Simulation summary

- B3 AlP, indium at the aluminum position, neutral, 1e20 defects/cm³: r2SCAN + T-matrix and Boltzmann transport (remark: this method missed its lab check) 300 K lattice thermal conductivity with phonon MFPs boundary-limited to 20 nm 11.4 W/(m K), 300 K lattice thermal conductivity with phonon MFPs boundary-limited to 100 nm 22.4 W/(m K), 300 K lattice thermal conductivity with phonon MFPs boundary-limited to 1000 nm 34.2 W/(m K)
- vacant O site in amorphous Ga–Zn oxide (Ga:Zn = 5:1), mean over samples, Fermi level at the conduction band minimum, against ½O2: DFT-HSE06 (remark: a learned potential made the glass; not checked against measurements) formation energy E^f[X^q] of the lowest-energy site, q = +2 3.47 eV, formation energy E^f[X^q] of the lowest-energy site, q = 0 2.75 eV
- anatase TiO2 [I41/amd, #141], hydrogen interstitial, in the growth that favours it most, with chemical potentials relative to the elements of -0.71 eV for H: r2SCAN with HSE06 band edges (remark: not checked against measurements) formation energy in the +1 charge state with the Fermi level at the valence band maximum -2.35 eV, defect formation energy E^f for a mid-gap Fermi level -0.53 eV
- bare Rh(111) slab, reaction BuSH → C4H9S* + H* (by C-H scission; BuSH = butanethiol), 0.99 nm² cell: r2SCAN+rVV10 (remark: not checked against measurements; r2SCAN+rVV10's magnetism here may be an artefact) adsorbed-product state energy with respect to the isolated reactants (with annealing of the surface) -1.89 eV
- Ir–O bond scission in IrO(Me-amd)* to form Ir(Me-amd)* and O* on Ir(111), Me-amd: N,N'-dimethylacetamidinate: r2SCAN+rVV10//rev-vdW-DF2 (remark: this method puts whole depositions too far uphill) reaction energy for separately adsorbed reactants and products 0.34 eV
- Ge-doped wurtzite ZnO with Ge on 4.17% of cation sites and charge-compensating vacancies on 4.17% of cation sites, stress-free, one quasi-random Zn44Ge2O48 cell, single domain: r2SCAN+rVV10 (remark: not checked against measurements) piezoelectric coefficient e33 1.32 C/m², piezoelectric coefficient e31 -0.67 C/m², piezoelectric coefficient e15 -0.50 C/m², substrate-clamped piezoelectric coefficient (e31,f) -1.34 C/m²
- Ta2O5 (amorphous), reaction Ta-O + NH3 → Ta-NH2 + H-O of one molecule with one Ta-O bond, mean over 3 typical bonds: PBE0-D3(BJ) on r2SCAN+rVV10 geometries (remark: the same calculation in r2SCAN+rVV10 missed its lab check on reaction energies; a learned potential made the glass; the search is unsure in glasses with a metal; at some sites the attacked bond doesn't fully break) energy of reaction from the separated gas molecule and glass, negative when energetically favored 1.10 eV
- baddeleyite-type HfO2, sodium at the hafnium position, net spin 3 μB at charge +2 and 2 μB at charge +1: DD-r2SCAN + one-dimensional multiphonon theory with HSE06 coupling (remark: the spin is unsure; the same atoms are lower as another defect; the host also self-traps holes; from an extrapolated curve; such values missed their lab check badly, and real capture can be far faster) hole-capture cross section of the +1 charge state at room temperature, direct multiphonon process 5.3e-17 cm²
- reaction AlCl3(PH3)(g) → AlCl3(g) + PH3(g): B2GP-PLYP-D3(BJ)//ωB97X-D3(BJ) (remark: not checked against measurements) bond dissociation energy D_0 0.85 eV
- alpha-quartz SiO2, osmium at the silicon position, in its lowest form at each charge: DD-r2SCAN (remark: the spin is unsure; not checked against measurements) (1-/0) thermodynamic transition level above the valence band edge 5.93 eV, rate of change with pressure of E_T − E_V for the (0/-1) level 48 meV/GPa, linear pressure coefficient of E_CBM − ε(0/-1) 81 meV/GPa
- Si(001)-(2×1)-Cl surface with the in-plane lattice strained −1.5% from its unstrained value, reaction H2(g) + Cl* → H* + HCl(g) (exchange with a surface group; the two bonds swap partners) at a surface Si atom, 2.29 nm² cell: transition-state theory on HSE06-D3(BJ)//r2SCAN+rVV10 (remark: not checked against measurements) log10 of the number of barrier crossings per second per free site from the gas at 1 Torr, 400 °C -11.0, log10 of the number of barrier crossings per second per free site from the gas at 1 Torr, 600 °C -7.5, log10 of the number of barrier crossings per second per free site from the gas at 1 Torr, 800 °C -5.3, log10 of the number of barrier crossings per second per free site from the gas at 1 Torr, 1000 °C -3.7
- Hf-substituted perovskite BaTiO3 (6 Hf on Ti sites per 8 formula units), one quasi-random cell, stress-free, space group P4mm: r2SCAN+rVV10 (remark: not checked against measurements) effective number of neighbours coordinating hafnium 6, maximum Hf displacement from the ideal position 0.03 Å, average Ti bond length 1.956 Å, shortest Ti bond length 1.815 Å, effective number of neighbours coordinating titanium 5.1, maximum Ti displacement from the ideal position 0.16 Å
- step in which adsorbed H2O and adsorbed F react to give adsorbed HF and adsorbed OH on Mo(110): optB88-vdW//rev-vdW-DF2 (remark: not checked against measurements) reaction energy for separately adsorbed reactants and products 0.28 eV
- cyclo-C(CHCH2)CH(O)CHCHCHCH adsorbed on Ru(10-15): optB88-vdW//rev-vdW-DF2 (remark: the same calculation in rev-vdW-DF2 missed its lab check) E_form (ref. CH4(g), H2O(g), H2(g)) 5.80 eV
- B2 TiRu [Pm-3m], r2SCAN structure: DFT-PBEsol resistivity–mean free path product, constant-λ approximation 15.2 ×10⁻¹⁶ Ω m²
- second intermediate (Int2) for OH⁻ attack on SiH2(OH)-GeH3 (a cluster representing SiGe) leading to Si–Ge bond rupture in water, 3 further explicit waters, etchant at 1 mol/L, associative path; at this point: with the bond broken and a new group on the center: B3LYP-D4/C-PCM interatomic distance r(Si-Ge) for the bond to the departing group 4.485 Å